First-principles data

We ran PBEsol + non-self-consistent spin-orbit coupling on rescaled r2SCAN geometries on a free-standing 0.73 nm thick (11-20) film of WC (P-6m2) (5 atomic layers, 300 K, current along [1-100]) (remark: not checked against measurements; functionals differ widely on its moments) and found that its ballistic electrical conductance per unit transverse length is 2.99 G₀/nm, its Sharvin conductance per unit area is 0.319 ×10¹⁵ S/m², its ballistic conductance per unit area normalised by its bulk value is 1.07 and its σ/σ$_{bulk}$ (same constant τ) is 0.557. When a suspended (100)-oriented film, 1.16 nm in thickness, of cubic iridium (Ir) (Fm$\bar{3}$m) (6 atomic layers, with 6.7 F atoms/nm² adsorbed in an ordered layer on the top face, 300 K, current along [011]) is calculated with RPBE on rescaled r2SCAN geometries (remark: not checked against measurements), the ballistic electrical conductance per unit transverse length is 17.4 G₀/nm, the Sharvin conductance per unit area is 1.16 ×10¹⁵ S/m², the ballistic conductance per unit area normalised by its bulk value is 0.579, the σ/σ$_{bulk}$ (same constant τ) is 0.398 and the ballistic conductance relative to the clean film along the same crystal direction is 0.688. When a suspended (100)-oriented film, 3 nm in thickness, of cubic molybdenum (Mo) (Im$\bar{3}$m) (19 atomic layers, 300 K, current along [011]) is calculated with PBEsol + non-self-consistent spin-orbit coupling on rescaled r2SCAN geometries (remark: not checked against measurements), the ballistic electrical conductance per unit transverse length is 29.1 G₀/nm, the Sharvin conductance per unit area is 0.760 ×10¹⁵ S/m², the ballistic conductance per unit area normalised by its bulk value is 0.621 and the σ/σ$_{bulk}$ (same constant τ) is 0.383. We ran r2SCAN on a suspended (111)-oriented film, 3.1 nm in thickness, of cubic gold (Au) (Fm$\bar{3}$m) (13 atomic layers, 300 K, current along [1-21]) (remark: not checked against measurements) and found that its width-normalized ballistic conductance at ΔE$_F$ = -0.2 eV is 32.4 G₀/nm, its width-normalized ballistic conductance at ΔE$_F$ = -0.1 eV is 32.8 G₀/nm, its width-normalized ballistic conductance at ΔE$_F$ = +0.1 eV is 33.6 G₀/nm and its width-normalized ballistic conductance at ΔE$_F$ = +0.2 eV is 34.0 G₀/nm. When a free-standing 0.68 nm thick (110) film of MoSi2 (I4/mmm) (3 atomic layers, with 5.6 O atoms/nm² adsorbed in an ordered layer on the top face, 300 K, current along [1-1-1]) is calculated with PBEsol on rescaled r2SCAN geometries (remark: not checked against measurements), the ballistic electrical conductance per unit transverse length is 3.74 G₀/nm, the Sharvin conductance per unit area is 0.427 ×10¹⁵ S/m², the ballistic conductance per unit area normalised by its bulk value is 2.75, the σ/σ$_{bulk}$ (same constant τ) is 1.71 and the ballistic conductance relative to the clean film along the same crystal direction is 0.696. When a suspended (110)-oriented film, 0.64 nm in thickness, of cubic IrAl (Pm$\bar{3}$m) (3 atomic layers, with 7.9 Cl atoms/nm² adsorbed in an ordered layer on the top face, 300 K, current along [1-10]) is calculated with r2SCAN (remark: not checked against measurements; the adsorbed atoms are so close that they probably repel and overlap), the ballistic electrical conductance per unit transverse length is 3.59 G₀/nm, the Sharvin conductance per unit area is 0.438 ×10¹⁵ S/m², the ballistic conductance per unit area normalised by its bulk value is 1.43, the σ/σ$_{bulk}$ (same constant τ) is 0.657 and the ballistic conductance relative to the clean film along the same crystal direction is 0.517. We ran PBEsol on rescaled r2SCAN geometries on a free-standing 0.83 nm thick (010) film of NiSi (Pnma) (5 atomic layers, 300 K, current along [001]) (remark: not checked against measurements) and found that its width-normalized ballistic conductance at ΔE$_F$ = -0.2 eV is 4.50 G₀/nm, its width-normalized ballistic conductance at ΔE$_F$ = -0.1 eV is 4.32 G₀/nm, its width-normalized ballistic conductance at ΔE$_F$ = +0.1 eV is 5.91 G₀/nm and its width-normalized ballistic conductance at ΔE$_F$ = +0.2 eV is 6.41 G₀/nm. We ran r2SCAN on a suspended (0001)-oriented film, 3.02 nm in thickness, of hexagonal osmium (Os) (P6$_3$/mmc) (14 atomic layers, 300 K, current along [11-20]) (remark: not checked against measurements) and found that its width-normalized ballistic conductance at ΔE$_F$ = -0.2 eV is 48.6 G₀/nm, its width-normalized ballistic conductance at ΔE$_F$ = -0.1 eV is 47.1 G₀/nm, its width-normalized ballistic conductance at ΔE$_F$ = +0.1 eV is 48.7 G₀/nm and its width-normalized ballistic conductance at ΔE$_F$ = +0.2 eV is 50.1 G₀/nm. When a suspended (100)-oriented film, 0.72 nm in thickness, of cubic copper (Cu) (Fm$\bar{3}$m) (4 atomic layers, with 7.8 O atoms/nm² adsorbed in an ordered layer on the top face, 300 K, current along [001]) is calculated with PBEsol on rescaled r2SCAN geometries (remark: not checked against measurements), the width-normalized ballistic conductance at ΔE$_F$ = -0.2 eV is 5.61 G₀/nm, the width-normalized ballistic conductance at ΔE$_F$ = -0.1 eV is 6.25 G₀/nm, the width-normalized ballistic conductance at ΔE$_F$ = +0.1 eV is 7.32 G₀/nm and the width-normalized ballistic conductance at ΔE$_F$ = +0.2 eV is 7.77 G₀/nm. We ran RPBE on rescaled r2SCAN geometries on a suspended (111)-oriented film, 0.62 nm in thickness, of cubic nickel disilicide (NiSi$_2$) (Fm$\bar{3}$m) (6 atomic layers, both faces Si-terminated and cut 0.78 Å above the next Ni layer, with 8 H atoms/nm² adsorbed in an ordered layer on the top face, 300 K, current along [1-21]) (remark: not checked against measurements) and found that its ballistic electrical conductance per unit transverse length is 4.56 G₀/nm, its Sharvin conductance per unit area is 0.559 ×10¹⁵ S/m², its ballistic conductance per unit area normalised by its bulk value is 0.902, its σ/σ$_{bulk}$ (same constant τ) is 0.729 and its ratio of majority-spin to total ballistic conductance is 35 %. We ran r2SCAN on a suspended (110)-oriented film, 0.63 nm in thickness, of cubic ruthenium aluminide (RuAl) (Pm$\bar{3}$m) (3 atomic layers, with 7.9 F atoms/nm² adsorbed in an ordered layer on the top face, 300 K, current along [001]) (remark: not checked against measurements) and found that its ballistic electrical conductance per unit transverse length is 7.54 G₀/nm, its Sharvin conductance per unit area is 0.924 ×10¹⁵ S/m², its ballistic conductance per unit area normalised by its bulk value is 0.729, its σ/σ$_{bulk}$ (same constant τ) is 0.552 and its ballistic conductance relative to the clean film along the same crystal direction is 0.901. We ran PBEsol + non-self-consistent spin-orbit coupling on rescaled r2SCAN geometries on a suspended (0001)-oriented film, 1.49 nm in thickness, of hexagonal ruthenium metal (Ru) (P6$_3$/mmc) (7 atomic layers, 300 K, current along [11-20]) (remark: not checked against measurements) and found that its ballistic electrical conductance per unit transverse length is 30.9 G₀/nm, its Sharvin conductance per unit area is 1.61 ×10¹⁵ S/m², its ballistic conductance per unit area normalised by its bulk value is 1.11 and its σ/σ$_{bulk}$ (same constant τ) is 0.915. When a suspended (100)-oriented film, 2.98 nm in thickness, of cubic tantalum metal (Ta) (Im$\bar{3}$m) (18 atomic layers, 300 K, current along [011]) is calculated with PBEsol on rescaled r2SCAN geometries (remark: not checked against measurements), the width-normalized ballistic conductance at ΔE$_F$ = -0.2 eV is 59.6 G₀/nm, the width-normalized ballistic conductance at ΔE$_F$ = -0.1 eV is 55.1 G₀/nm, the width-normalized ballistic conductance at ΔE$_F$ = +0.1 eV is 46.5 G₀/nm and the width-normalized ballistic conductance at ΔE$_F$ = +0.2 eV is 43.8 G₀/nm. We ran PBEsol on rescaled r2SCAN geometries on a suspended (110)-oriented film, 1.79 nm in thickness, of cubic tungsten (W) (Im$\bar{3}$m) (8 atomic layers, 300 K, current along [1-1-1]) (remark: not checked against measurements) and found that its width-normalized ballistic conductance at ΔE$_F$ = -0.2 eV is 23.9 G₀/nm, its width-normalized ballistic conductance at ΔE$_F$ = -0.1 eV is 23.7 G₀/nm, its width-normalized ballistic conductance at ΔE$_F$ = +0.1 eV is 27.0 G₀/nm and its width-normalized ballistic conductance at ΔE$_F$ = +0.2 eV is 28.9 G₀/nm. We ran PBEsol on rescaled r2SCAN geometries on a suspended (110)-oriented film, 0.68 nm in thickness, of tetragonal tungsten disilicide (WSi$_2$) (I4/mmm) (3 atomic layers, with 5.6 O atoms/nm² adsorbed in an ordered layer on the top face, 300 K, current along [1-10]) (remark: not checked against measurements) and found that its ballistic electrical conductance per unit transverse length is 6.24 G₀/nm, its Sharvin conductance per unit area is 0.710 ×10¹⁵ S/m², its ballistic conductance per unit area normalised by its bulk value is 5.17, its σ/σ$_{bulk}$ (same constant τ) is 2.53 and its ballistic conductance relative to the clean film along the same crystal direction is 0.851. We ran PBEsol + non-self-consistent spin-orbit coupling on rescaled r2SCAN geometries on a suspended (100)-oriented film, 0.83 nm in thickness, of orthorhombic iridium monosilicide (IrSi) (Pnma) (9 atomic layers, both faces Si-terminated and cut 1.00 Å above the next Ir layer, 300 K, current along [010]) (remark: not checked against measurements) and found that its ballistic electrical conductance per unit transverse length is 4.45 G₀/nm, its Sharvin conductance per unit area is 0.416 ×10¹⁵ S/m², its ballistic conductance per unit area normalised by its bulk value is 0.611 and its σ/σ$_{bulk}$ (same constant τ) is 0.307. When a suspended (100)-oriented film, 1.02 nm in thickness, of cubic scandium trialuminide (Al$_3$Sc) (Pm$\bar{3}$m) (5 atomic layers, both faces Al-terminated, with 6 F atoms/nm² adsorbed in an ordered layer on the top face, 300 K, current along [011]) is calculated with RPBE on rescaled r2SCAN geometries (remark: not checked against measurements), the ballistic electrical conductance per unit transverse length is 5.08 G₀/nm, the Sharvin conductance per unit area is 0.380 ×10¹⁵ S/m², the ballistic conductance per unit area normalised by its bulk value is 0.677, the σ/σ$_{bulk}$ (same constant τ) is 0.505 and the ballistic conductance relative to the clean film along the same crystal direction is 0.704. When a suspended (111)-oriented film, 0.61 nm in thickness, of cubic cobalt disilicide (CoSi$_2$) (Fm$\bar{3}$m) (6 atomic layers, both faces Si-terminated and cut 0.77 Å above the next Co layer, with 8.2 O atoms/nm² adsorbed in an ordered layer on the top face, 300 K, current along [10-1]) is calculated with RPBE on rescaled r2SCAN geometries (remark: not checked against measurements), the ballistic electrical conductance per unit transverse length is 5.91 G₀/nm, the Sharvin conductance per unit area is 0.736 ×10¹⁵ S/m², the ballistic conductance per unit area normalised by its bulk value is 0.940, the σ/σ$_{bulk}$ (same constant τ) is 0.524 and the ballistic conductance relative to the clean film along the same crystal direction is 0.714. We ran PBEsol on rescaled r2SCAN geometries on a suspended (110)-oriented film, 1.84 nm in thickness, of tetragonal copper dialuminide (CuAl$_2$) (I4/mcm) (17 atomic layers, both faces Al-terminated and cut 1.35 Å above the next Al layer, 300 K, current along [001]) (remark: not checked against measurements) and found that its ballistic electrical conductance per unit transverse length is 20.6 G₀/nm, its Sharvin conductance per unit area is 0.869 ×10¹⁵ S/m², its ballistic conductance per unit area normalised by its bulk value is 0.760 and its σ/σ$_{bulk}$ (same constant τ) is 0.579. When a suspended (111)-oriented film, 1.1 nm in thickness, of cubic rhodium metal (Rh) (Fm$\bar{3}$m) (5 atomic layers, with 8 O atoms/nm² adsorbed in an ordered layer on the top face, 300 K, current along [10-1]) is calculated with RPBE on rescaled r2SCAN geometries (remark: not checked against measurements; functionals differ widely on its moments), the ballistic electrical conductance per unit transverse length is 21.5 G₀/nm, the Sharvin conductance per unit area is 1.49 ×10¹⁵ S/m², the ballistic conductance per unit area normalised by its bulk value is 0.661, the σ/σ$_{bulk}$ (same constant τ) is 0.444 and the ballistic conductance relative to the clean film along the same crystal direction is 0.821. When a suspended (100)-oriented film, 1.91 nm in thickness, of cubic titanium mononitride (TiN) (Fm$\bar{3}$m) (9 atomic layers, 300 K, current along [001]) is calculated with PBEsol on rescaled r2SCAN geometries (remark: not checked against measurements), the ballistic electrical conductance per unit transverse length is 27.0 G₀/nm, the Sharvin conductance per unit area is 1.11 ×10¹⁵ S/m², the ballistic conductance per unit area normalised by its bulk value is 0.975 and the σ/σ$_{bulk}$ (same constant τ) is 0.914. When a suspended (010)-oriented film, 1.09 nm in thickness, of orthorhombic titanium monosilicide (TiSi) (Pnma) (6 atomic layers, 300 K, current along [100]) is calculated with r2SCAN (remark: not checked against measurements), the ballistic electrical conductance per unit transverse length is 3.35 G₀/nm, the Sharvin conductance per unit area is 0.238 ×10¹⁵ S/m², the ballistic conductance per unit area normalised by its bulk value is 0.998 and the σ/σ$_{bulk}$ (same constant τ) is 0.470. When a suspended (110)-oriented film, 1.88 nm in thickness, of cubic niobium metal (Nb) (Im$\bar{3}$m) (8 atomic layers, 300 K, current along [001]) is calculated with PBEsol + non-self-consistent spin-orbit coupling on rescaled r2SCAN geometries (remark: not checked against measurements), the ballistic electrical conductance per unit transverse length is 40.4 G₀/nm, the Sharvin conductance per unit area is 1.68 ×10¹⁵ S/m², the ballistic conductance per unit area normalised by its bulk value is 0.853 and the σ/σ$_{bulk}$ (same constant τ) is 0.779. We ran r2SCAN on rescaled PBEsol geometries on a free-standing 0.52 nm thick (100) film of Co (Fm-3m) (3 atomic layers, 300 K, current along [011]) (remark: not checked against measurements) and found that its ballistic electrical conductance per unit transverse length is 7.97 G₀/nm, its Sharvin conductance per unit area is 1.17 ×10¹⁵ S/m², its ballistic conductance per unit area normalised by its bulk value is 0.902, its σ/σ$_{bulk}$ (same constant τ) is 1.01 and its ratio of majority-spin to total ballistic conductance is 56 %. We ran RPBE on rescaled r2SCAN geometries on a free-standing 1.01 nm thick (0001) film of TaN (P-6m2) (7 atomic layers, both faces Ta-terminated, 300 K, current along [1-100]) (remark: not checked against measurements; functionals differ widely on its moments) and found that its width-normalized ballistic conductance at ΔE$_F$ = -0.2 eV is 11.0 G₀/nm, its width-normalized ballistic conductance at ΔE$_F$ = -0.1 eV is 10.1 G₀/nm, its width-normalized ballistic conductance at ΔE$_F$ = +0.1 eV is 7.12 G₀/nm and its width-normalized ballistic conductance at ΔE$_F$ = +0.2 eV is 5.58 G₀/nm. We ran r2SCAN on a suspended (111)-oriented film, 2.99 nm in thickness, of cubic aluminum (Al) (Fm$\bar{3}$m) (13 atomic layers, 300 K, current along [10-1]) (remark: not checked against measurements) and found that its ballistic electrical conductance per unit transverse length is 42.6 G₀/nm, its Sharvin conductance per unit area is 1.10 ×10¹⁵ S/m², its ballistic conductance per unit area normalised by its bulk value is 0.804 and its σ/σ$_{bulk}$ (same constant τ) is 0.677. We ran r2SCAN on a free-standing 0.84 nm thick (10-10) film of MoP (P-6m2) (6 atomic layers, unlike faces with the top one P-terminated, with 9.7 F atoms/nm² adsorbed in an ordered layer on the top face, 300 K, current along [1-210]) (remark: not checked against measurements) and found that its ballistic electrical conductance per unit transverse length is 7.33 G₀/nm, its Sharvin conductance per unit area is 0.675 ×10¹⁵ S/m², its ballistic conductance per unit area normalised by its bulk value is 1.13, its σ/σ$_{bulk}$ (same constant τ) is 0.701 and its ballistic conductance relative to the clean film along the same crystal direction is 0.953. When a suspended (11$\bar{2}$0)-oriented film, 0.32 nm in thickness, of hexagonal palladium silicide (Pd$_2$Si) (P$\bar{6}$2m) (5 atomic layers, unlike faces with the top one Pd-terminated and cut 0.44 Å above the next Pd layer, 300 K, current along [1-100]) is calculated with PBEsol on rescaled r2SCAN geometries (remark: not checked against measurements), the ballistic electrical conductance per unit transverse length is 1.94 G₀/nm, the Sharvin conductance per unit area is 0.466 ×10¹⁵ S/m², the ballistic conductance per unit area normalised by its bulk value is 1.35 and the σ/σ$_{bulk}$ (same constant τ) is 0.722. When a suspended (110)-oriented film, 1.82 nm in thickness, of cubic nickel monoaluminide (NiAl) (Pm$\bar{3}$m) (9 atomic layers, with 8.6 F atoms/nm² adsorbed in an ordered layer on the top face, 300 K, current along [001]) is calculated with RPBE on rescaled r2SCAN geometries (remark: not checked against measurements), the ballistic electrical conductance per unit transverse length is 20.3 G₀/nm, the Sharvin conductance per unit area is 0.849 ×10¹⁵ S/m², the ballistic conductance per unit area normalised by its bulk value is 0.879, the σ/σ$_{bulk}$ (same constant τ) is 0.676 and the ballistic conductance relative to the clean film along the same crystal direction is 0.875. We ran PBEsol on rescaled r2SCAN geometries on a suspended (111)-oriented film, 4.98 nm in thickness, of cubic elemental silver (Ag) (Fm$\bar{3}$m) (21 atomic layers, 300 K, current along [10-1]) (remark: not checked against measurements) and found that its width-normalized ballistic conductance at ΔE$_F$ = -0.2 eV is 56.6 G₀/nm, its width-normalized ballistic conductance at ΔE$_F$ = -0.1 eV is 57.0 G₀/nm, its width-normalized ballistic conductance at ΔE$_F$ = +0.1 eV is 58.1 G₀/nm and its width-normalized ballistic conductance at ΔE$_F$ = +0.2 eV is 58.4 G₀/nm. When a suspended (001)-oriented film, 0.32 nm in thickness, of orthorhombic rhodium silicide (RhSi) (Pnma) (4 atomic layers, both faces Si-terminated and cut 0.93 Å above the next Rh layer, 300 K, current along [010]) is calculated with PBEsol on rescaled r2SCAN geometries (remark: not checked against measurements; the relaxation wasn't fully converged; functionals differ widely on its moments), the ballistic electrical conductance per unit transverse length is 5.48 G₀/nm, the Sharvin conductance per unit area is 1.34 ×10¹⁵ S/m², the ballistic conductance per unit area normalised by its bulk value is 3.50 and the σ/σ$_{bulk}$ (same constant τ) is 2.23.